First-principles data

Experiment gives Mo2Zr (Fd-3m) a = 7.581 Å (MgCu2 type).
Q: What does BLYP give for C15 Mo2Zr (space group Fd-3m, No. 227)?
A: The lattice constant a is 7.701 Å.